Computed values

[transition-state theory on CCSD(T)//PBE0-D3(BJ)] gas-phase reaction AsH2Et → AsH3 + C2H4 (remark: not checked against measurements): log10 of the high-pressure rate constant in s⁻¹ (200 °C) = -15.6, log10 of the high-pressure rate constant in s⁻¹ (300 °C) = -10.5, log10 of the high-pressure rate constant in s⁻¹ (400 °C) = -6.9
[transition-state theory on r²SCAN-D4//PBE0-D3(BJ)] the gas-phase reaction GaH2Cl → GaH + HCl (remark: not checked against measurements): log10 of the high-pressure rate constant in s⁻¹ (200 °C) = -8.9, log10 of the high-pressure rate constant in s⁻¹ (300 °C) = -4.9, log10 of the high-pressure rate constant in s⁻¹ (400 °C) = -2.1
[transition-state theory on ωB97M-V//PBE0-D3(BJ)] gas-phase reaction AlH2(SiH3) → AlH + SiH4 (remark: not checked against measurements): log10 of the high-pressure rate constant in s⁻¹ (200 °C) = -7.4, log10 of the high-pressure rate constant in s⁻¹ (300 °C) = -3.9, log10 of the high-pressure rate constant in s⁻¹ (400 °C) = -1.5
[transition-state theory on PBE0-D3(BJ)//ωB97M-V] gas-phase reaction B(iBu)3 → BH(iBu)2 + Me2C=CH2 (remark: not checked against measurements; the saddle lies below the separated products): log10 of the high-pressure rate constant in s⁻¹ (200 °C) = 0.3, log10 of the high-pressure rate constant in s⁻¹ (300 °C) = 2.5, log10 of the high-pressure rate constant in s⁻¹ (400 °C) = 4.1
[transition-state theory on PBE0-D3(BJ)] gas-phase reaction InMe2(NHiPr) → InMe2(NH2) + propene (remark: not checked against measurements): log10 of the high-pressure rate constant in s⁻¹ (200 °C) = -15.4, log10 of the high-pressure rate constant in s⁻¹ (300 °C) = -10.3, log10 of the high-pressure rate constant in s⁻¹ (400 °C) = -6.8
[transition-state theory on ωB97M(2)//PBE0-D3(BJ)] gas-phase reaction TiCl3(NHiPr) → TiHCl3 + HN=CMe2 (remark: not checked against measurements; the saddle lies below the separated products): log10 of the high-pressure rate constant in s⁻¹ (200 °C) = -6.9, log10 of the high-pressure rate constant in s⁻¹ (300 °C) = -3.3, log10 of the high-pressure rate constant in s⁻¹ (400 °C) = -0.8
[transition-state theory on ωB97M-V//PBE0-D3(BJ)] gas-phase reaction Ge(OEt)2 → Ge(OH)(OEt) + C2H4 (remark: not checked against measurements): log10 of the high-pressure rate constant in s⁻¹ (200 °C) = -16.1, log10 of the high-pressure rate constant in s⁻¹ (300 °C) = -10.9, log10 of the high-pressure rate constant in s⁻¹ (400 °C) = -7.2
[transition-state theory on PBE0-D3(BJ)] gas-phase reaction B(OMe)3 → BH(OMe)2 + HCHO (remark: not checked against measurements): log10 of the high-pressure rate constant in s⁻¹ (200 °C) = -20.2, log10 of the high-pressure rate constant in s⁻¹ (300 °C) = -14.2, log10 of the high-pressure rate constant in s⁻¹ (400 °C) = -10.0
[transition-state theory on ωB97M-V] gas-phase reaction MoHBr3 → MoBr2 + HBr (remark: not checked against measurements; unsure, as CCSD(T) disagrees; spin-contaminated; the products need a change of spin): log10 of the high-pressure rate constant in s⁻¹ (200 °C) = -11.7, log10 of the high-pressure rate constant in s⁻¹ (300 °C) = -7.1, log10 of the high-pressure rate constant in s⁻¹ (400 °C) = -3.9
[transition-state theory on r²SCAN-D4//ωB97M-V] the gas-phase reaction WO(OtBu)4 → WO(OH)(OtBu)3 + Me2C=CH2 (remark: not checked against measurements): log10 of the high-pressure rate constant in s⁻¹ (200 °C) = -5.0, log10 of the high-pressure rate constant in s⁻¹ (300 °C) = -1.6, log10 of the high-pressure rate constant in s⁻¹ (400 °C) = 0.8
[transition-state theory on ωB97M(2)//PBE0-D3(BJ)] the gas-phase reaction HfCp(OiPr)3 → HfCp(OH)(OiPr)2 + propene (remark: not checked against measurements): log10 of the high-pressure rate constant in s⁻¹ (200 °C) = -15.4, log10 of the high-pressure rate constant in s⁻¹ (300 °C) = -10.3, log10 of the high-pressure rate constant in s⁻¹ (400 °C) = -6.7
[transition-state theory on ωB97M-V//PBE0-D3(BJ)] gas-phase reaction Ba(OiPr)2 → Ba(OH)(OiPr) + propene (remark: not checked against measurements): log10 of the high-pressure rate constant in s⁻¹ (200 °C) = -14.6, log10 of the high-pressure rate constant in s⁻¹ (300 °C) = -9.6, log10 of the high-pressure rate constant in s⁻¹ (400 °C) = -6.2
[transition-state theory on PBE0-D3(BJ)] gas-phase reaction V(NEt2)4 → V(NHEt)(NEt2)3 + C2H4 (remark: not checked against measurements): log10 of the high-pressure rate constant in s⁻¹ (200 °C) = -15.7, log10 of the high-pressure rate constant in s⁻¹ (300 °C) = -10.6, log10 of the high-pressure rate constant in s⁻¹ (400 °C) = -7.1
[transition-state theory on ωB97M(2)//PBE0-D3(BJ)] the gas-phase reaction GeMe3(tBu) → GeHMe3 + Me2C=CH2 (remark: not checked against measurements): log10 of the high-pressure rate constant in s⁻¹ (200 °C) = -31.3, log10 of the high-pressure rate constant in s⁻¹ (300 °C) = -23.4, log10 of the high-pressure rate constant in s⁻¹ (400 °C) = -17.8
[transition-state theory on CCSD(T)//PBE0-D3(BJ)] gas-phase reaction TiCl3(NEtMe) → TiHCl3 + MeN=CHMe (remark: not checked against measurements; the saddle lies below the separated products): log10 of the high-pressure rate constant in s⁻¹ (200 °C) = -10.1, log10 of the high-pressure rate constant in s⁻¹ (300 °C) = -6.0, log10 of the high-pressure rate constant in s⁻¹ (400 °C) = -3.2
[transition-state theory on CCSD(T)//PBE0-D3(BJ)] gas-phase reaction Hf(vinyl)(OMe)3 → HfH(OMe)3 + C2H2 (remark: not checked against measurements): log10 of the high-pressure rate constant in s⁻¹ (200 °C) = -9.6, log10 of the high-pressure rate constant in s⁻¹ (300 °C) = -5.6, log10 of the high-pressure rate constant in s⁻¹ (400 °C) = -2.7